Calculated properties

Task: estimate the r2SCAN meta-GGA result for a (102) slab of WRu2Si [P4/mmm].
Answer: vacuum work function 5.03 eV

Task: estimate the r2SCAN meta-GGA result for a (010) slab of Zn5AuCa2 [Cmcm].
Answer: vacuum work function 3.25 eV

Q: What does r2SCAN meta-GGA give for a (211) slab of Zn4Pt2U [P42/mnm]?
A: The vacuum work function is 4.08 eV.

Q: What does r2SCAN meta-GGA give for a (101) slab of PtTa [P4/mmm]?
A: The vacuum work function is 4.87 eV.

Task: estimate the r2SCAN meta-GGA result for a (20-21) slab of Al2BaGe2 [P-3m1].
Answer: vacuum work function 2.83 eV

Task: estimate the r2SCAN meta-GGA result for a (221) slab of Pd2RuTa [P4/mmm].
Answer: vacuum work function 4.61 eV

Task: estimate the r2SCAN meta-GGA result for the (20-25) surface of Lu2Co3Al [R-3m].
Answer: vacuum work function 3.44 eV

Q: What does r2SCAN meta-GGA give for the (10-10) surface of Hf3IrCu2 [P-3m1]?
A: The vacuum work function is 3.79 eV.

Task: estimate the r2SCAN meta-GGA result for the (081) surface of Th5Cu6 [Cmmm].
Answer: vacuum work function 3.47 eV

Task: estimate the r2SCAN meta-GGA result for a (001) slab of Nb2Ta5 [I4/mmm].
Answer: vacuum work function 3.62 eV

Q: What does r2SCAN meta-GGA give for a (310) slab of TaTi4N4 [I4/m]?
A: The vacuum work function is 3.00 eV.

Task: estimate the r2SCAN meta-GGA result for the (010) surface of La3Ni3Al [Cmcm] (no spin).
Answer: vacuum work function 2.14 eV

Task: estimate the r2SCAN meta-GGA result for a (0001) slab of In4Pd10Mn5Sb [R-3m].
Answer: vacuum work function 4.84 eV

Task: estimate the r2SCAN meta-GGA result for a (10-1) slab of Sc6SeS5 [C2/m].
Answer: vacuum work function 2.72 eV

Task: estimate the r2SCAN meta-GGA result for a (211) slab of IrFeZr [Imma].
Answer: vacuum work function 4.06 eV

Task: estimate the r2SCAN meta-GGA result for a (0001) slab of Ga7Rb [R-3m].
Answer: vacuum work function 2.73 eV

Task: estimate the r2SCAN meta-GGA result for a (10-14) slab of Ag3Pd4 [R-3m].
Answer: vacuum work function 4.79 eV

Q: What does r2SCAN meta-GGA give for the (100) surface of fcc La [Fm-3m]?
A: The vacuum work function is 2.71 eV.
When La (A3 (hexagonal), P63/mmc) is measured, the work function is 3.3 eV (thermionic emission).

Task: estimate the r2SCAN meta-GGA result for a (10-3) slab of Cu2Sc6O [P21/c].
Answer: vacuum work function 3.61 eV

Task: estimate the r2SCAN meta-GGA result for a (013) slab of NiNbP [Pnma] (treated as non-magnetic).
Answer: vacuum work function 4.27 eV

Task: estimate the r2SCAN meta-GGA result for a (111) slab of VAs [Cmcm].
Answer: vacuum work function 4.79 eV

Q: What does r2SCAN meta-GGA give for a (110) slab of cubic perovskite NbBaO3?
A: The vacuum work function is 2.97 eV.

Q: What does r2SCAN+rVV10 give for a (010) slab of CrB-type TiB?
A: The vacuum work function is 3.50 eV.

Task: estimate the r2SCAN meta-GGA result for a (10-12) slab of MAX-phase GaMo2C.
Answer: vacuum work function 3.93 eV

Q: What does r2SCAN meta-GGA give for a (310) slab of antiperovskite TlTi3N?
A: The vacuum work function is 3.79 eV.

Task: estimate the r2SCAN+rVV10 result for a (010) slab of NiGeSb [Pbca] (treated as non-magnetic).
Answer: vacuum work function 4.61 eV

Q: What does r2SCAN meta-GGA give for the (201) surface of Ag2Au5 [C2/c]?
A: The vacuum work function is 4.95 eV.

Q: What does r2SCAN meta-GGA give for a (110) slab of Al3CuSm [I4mm]?
A: The vacuum work function is 4.01 eV.

Q: What does r2SCAN meta-GGA give for a (01-12) slab of Ni3Mg2P [R-3m] (treated as non-magnetic)?
A: The vacuum work function is 3.92 eV.

Q: What does r2SCAN meta-GGA give for a (001) slab of Nb2Ti3C4 [C2/m]?
A: The vacuum work function is 3.43 eV.

Q: What does r2SCAN meta-GGA give for the (111) surface of CoPt3 [Pm-3m]?
A: The vacuum work function is 5.30 eV.

Q: What does r2SCAN meta-GGA give for the (312) surface of C16 Zr2Ni [I4/mcm] (no spin)?
A: The vacuum work function is 3.75 eV.